crystal	system	method	remark	result
wurtzite AlN(0001) thin film sandwiched between TaC(110) electrodes under short-circuit conditions	8 cation planes thick, rock-salt TaC strained to fit the film, abrupt single-domain model	LDA on r2SCAN+rVV10 geometries	the same calculation in r2SCAN+rVV10 missed its lab check; an electrode reconstructed; includes any change in the interface's bonding	change in electron Schottky barrier height on polarization reversal (P away from minus toward the electrode) 0.11 eV
a shorted capacitor of wurtzite Al0.86Sc0.14N (0001) between Ir(111) electrodes	8 cation planes thick, ordered alloy with zigzag chains of the rarer cation, fcc Ir strained to fit the film, abrupt single-domain model	RPBE on r2SCAN+rVV10 geometries	the same calculation in r2SCAN+rVV10 missed its lab check; includes any change in the interface's bonding	change in electron Schottky barrier height on polarization reversal (P away from minus toward the electrode) -0.30 eV
(001)-oriented ferroelectric Hf0.5Zr0.5O2 film (Pca2_1) sandwiched between short-circuited TaC(001) electrodes	8 cation planes thick, ordered alloy, rock-salt TaC strained to fit the film, abrupt single-domain model, polarization counted from cubic fluorite	RPBE on r2SCAN+rVV10 geometries	the same calculation in r2SCAN+rVV10 missed its lab check; the electrode is strained by up to 5.3%; includes any change in the interface's bonding	change in electron Schottky barrier height on polarization reversal (P away from minus toward the electrode) 1.44 eV
a shorted capacitor of wurtzite Al0.86Sc0.14N (0001) between Mo-ended MoN(0001) electrodes	8 cation planes thick, ordered alloy with zigzag chains of the rarer cation, NiAs-type MoN strained to fit the film, abrupt single-domain model	PBEsol on r2SCAN+rVV10 geometries	the same calculation in r2SCAN+rVV10 missed its lab check; includes any change in the interface's bonding	change in electron Schottky barrier height on polarization reversal (P away from minus toward the electrode) -0.56 eV
a shorted capacitor of wurtzite GaN (0001) between NbO2-ended SrNbO3(001) electrodes	8 cation planes thick, cubic perovskite SrNbO3 strained to fit the film, single domain	spin-polarized r2SCAN+rVV10 on geometries relaxed without spin	the same calculation in r2SCAN+rVV10 missed its lab check; an interface reacted; sensitive to the k-mesh; includes any change in the interface's bonding	change in electron Schottky barrier height on polarization reversal (P away from minus toward the electrode) -0.20 eV
a shorted capacitor of wurtzite Ga0.67Sc0.33N (0001) between Hf-ended HfN(111) electrodes	8 cation planes thick, ordered alloy with zigzag chains of the rarer cation, rock-salt HfN strained to fit the film, single domain	r2SCAN+rVV10	this method missed its lab check; an interface reacted; sensitive to the k-mesh; includes any change in the interface's bonding	change in electron Schottky barrier height on polarization reversal (P away from minus toward the electrode) 0.29 eV; effective screening length 0.011 Å
shorted FeCAP made of (111)-oriented Pca21 Hf0.5Zr0.5O2 and Ru(0001) electrodes	6 cation planes thick, ordered alloy, hcp Ru strained to fit the film, abrupt single-domain model, polarization counted from cubic fluorite, with Sc in place of all the outermost cations and 1/2 O removed for each outermost cation at its top interface, at the top electrode	RPBE on r2SCAN+rVV10 geometries	the same calculation in r2SCAN+rVV10 missed its lab check; includes any change in the interface's bonding	change in electron Schottky barrier height on polarization reversal (P away from minus toward the electrode) 0.04 eV
(0001)-oriented wurtzite Al0.67Sc0.33N between short-circuited titanium-terminated TiN(111) electrodes	8 cation planes thick, ordered alloy with zigzag chains of the rarer cation, rock-salt TiN strained to fit the film, abrupt single-domain model, with 1 N removed and 1 O added for each outermost cation at its top interface, at the top electrode	LDA on r2SCAN+rVV10 geometries	the same calculation in r2SCAN+rVV10 missed its lab check; the electrode is strained by up to 5.6%; a band edge is near the Fermi level in r2SCAN+rVV10, so carriers may spill into the film; includes any change in the interface's bonding	change in electron Schottky barrier height on polarization reversal (P away from minus toward the electrode) 0.88 eV
shorted FeCAP made of (001)-oriented Pca21 Hf0.5Zr0.5O2 and V(111) electrodes	8 cation planes thick, ordered alloy, bcc V strained to fit the film, abrupt single-domain model, polarization counted from cubic fluorite	spin-polarized r2SCAN+rVV10 on geometries relaxed without spin	the same calculation in r2SCAN+rVV10 missed its lab check; an electrode reconstructed; includes any change in the interface's bonding	change in electron Schottky barrier height on polarization reversal (P away from minus toward the electrode) -0.23 eV
a shorted capacitor of polar (Pca21) Hf0.5Zr0.5O2 (001) between B-ended TiB2(0001) electrodes	8 cation planes thick, ordered alloy, AlB2-type TiB2 strained to fit the film, abrupt single-domain model, polarization counted from cubic fluorite	r2SCAN+rVV10	this method missed its lab check; includes any change in the interface's bonding	change in electron Schottky barrier height on polarization reversal (P away from minus toward the electrode) -1.01 eV; effective screening length -0.066 Å
a shorted capacitor of wurtzite ZnO (0001) between Ti(0001) electrodes	8 cation planes thick, hcp Ti strained to fit the film, single domain	LDA on r2SCAN+rVV10 geometries	the same calculation in r2SCAN+rVV10 missed its lab check; an electrode reconstructed; an interface reacted; carriers spilled into the film in r2SCAN+rVV10, so barriers and fields reflect a pinned band edge, not the interface; includes any change in the interface's bonding	change in electron Schottky barrier height on polarization reversal (P away from minus toward the electrode) -0.50 eV
(0001)-oriented wurtzite Al0.75Y0.25N between short-circuited tantalum-terminated TaC(111) electrodes	8 cation planes thick, ordered alloy with zigzag chains of the rarer cation, rock-salt TaC strained to fit the film, abrupt single-domain model	r2SCAN+rVV10	this method missed its lab check; the electrode is strained by up to 6.2%; includes any change in the interface's bonding	change in electron Schottky barrier height on polarization reversal (P away from minus toward the electrode) -0.28 eV; effective screening length -0.011 Å
zero-bias junction of FE ZrO2(001) (Pca2_1) with Ti-terminated TiN(111) on both sides	8 cation planes thick, rock-salt TiN strained to fit the film, abrupt single-domain model, polarization counted from cubic fluorite, with 1/2 O removed and 1/2 F added for each outermost cation at its top interface, at the bottom electrode	PBEsol on r2SCAN+rVV10 geometries	the same calculation in r2SCAN+rVV10 missed its lab check; a band edge is near the Fermi level in r2SCAN+rVV10, so carriers may spill into the film; electrons in the film probably pin an interface's barrier; includes any change in the interface's bonding	change in electron Schottky barrier height on polarization reversal (P away from minus toward the electrode) 0.48 eV
zero-bias junction of FE Hf0.5Zr0.5O2(001) (Pca2_1) with Ti-terminated TiN(111) on both sides	8 cation planes thick, ordered alloy, rock-salt TiN strained to fit the film, abrupt single-domain model, polarization counted from cubic fluorite, with 1/2 O added and 1/2 H added for each outermost cation at its top interface, at the bottom electrode	spin-polarized r2SCAN+rVV10 on geometries relaxed without spin	the same calculation in r2SCAN+rVV10 missed its lab check; includes any change in the interface's bonding	change in electron Schottky barrier height on polarization reversal (P away from minus toward the electrode) 0.58 eV
w-Al0.67Sc0.33N(0001) capacitor (Mo(110) electrodes, shorted, V = 0)	8 cation planes thick, ordered alloy with zigzag chains of the rarer cation, bcc Mo strained to fit the film, abrupt single-domain model, with 1 N removed and 1 O added for each outermost cation at its top interface, at the bottom electrode	PBEsol with a finer k-mesh on r2SCAN+rVV10 geometries	the same calculation in r2SCAN+rVV10 missed its lab check; includes any change in the interface's bonding	change in electron Schottky barrier height on polarization reversal (P away from minus toward the electrode) -0.54 eV
a shorted capacitor of polar (Pca21) HfO2 (001) between W(110) electrodes	8 cation planes thick, bcc W strained to fit the film, abrupt single-domain model, polarization counted from cubic fluorite, with 1/2 O added for each outermost cation at its top interface, at the top electrode	PBEsol with a finer k-mesh on r2SCAN+rVV10 geometries	the same calculation in r2SCAN+rVV10 missed its lab check; includes any change in the interface's bonding	change in electron Schottky barrier height on polarization reversal (P away from minus toward the electrode) -0.18 eV